First-principles data

r²SCAN predicts that V2H2O in P-3m1 (no spin) has an energy of formation of -0.82 eV per atom.

r²SCAN predicts that Ce2Mn2Fe15 in R-3m has an energy of formation of 0.06 eV per atom.

r²SCAN+rVV10 gives Zr2Ti3BSb3 in P63/mcm an energy of formation of -0.66 eV per atom.

r²SCAN+U predicts that Li₃Cr₃VO₈ in C2/m has an energy of formation of -2.39 eV per atom.

r²SCAN predicts that lithium gallium oxide in Fd3̄m has an energy of formation of -2.18 eV per atom.

r²SCAN predicts that YNi2Si2 in P4/nmm has an energy of formation of -0.87 eV per atom.

r²SCAN gives Gd₂ReC₂ in Pnma an energy of formation of -0.47 eV per atom.

r²SCAN gives LaCuSe₂ in P2₁/c an energy of formation of -1.55 eV per atom.